hydroxylated wurtzite ZnO(10-10), with 3.0 terminal OH, 3.0 bridging OH and 3.0 H2O per nm², O atom (in C4H10AlO; bonded to C and Al; accepting an H bond from O) of the adsorbed product of the step O-H* + AlMe2(OiPr) → O-AlMe(OiPr)* + CH4, coverage 0.75 per nm²; r²SCAN+rVV10 (remark: the product may have lower forms); d(O–C) 1.42 Å; d(O–Al) 1.76 Å; length of the hydrogen bond accepted from oxygen, measured between H and the acceptor 1.68 Å; height h above the top non-H atom of the adsorbate-free slab 0.9 Å
gas-phase formation of ZrH₄ and HCl from ZrH₃Cl and H₂ by protonolysis; collision-limit rate theory on PBE0-D3(BJ)//ωB97X-D3(BJ) (remark: the same calculation in ωB97M-V missed its lab check on rates; no saddle was found, and the real rate may be far lower); log10 k∞ at 100 °C (upper limit, k∞ in cm³ molecule⁻¹ s⁻¹) -38.5; log10 k∞ at 200 °C (upper limit, k∞ in cm³ molecule⁻¹ s⁻¹) -32.2; log10 k∞ at 300 °C (upper limit, k∞ in cm³ molecule⁻¹ s⁻¹) -28.1; log10 k∞ at 400 °C (upper limit, k∞ in cm³ molecule⁻¹ s⁻¹) -25.3